{"formula": "ZnSe", "sg": "P63mc", "case": "on the lattice of ZnS", "xc": "HSE06@PBE", "computed smallest direct gap [eV]": 2.936, "experimental value": "unstrained ZnSe (F-43m): band gap = 2.67 eV (300 K, direct)"}
{"formula": "Al2PAs", "sg": "R3m", "case": "at 2 GPa", "xc": "GW (G₀W₀@PBE)", "computed smallest direct gap [eV]": 2.956}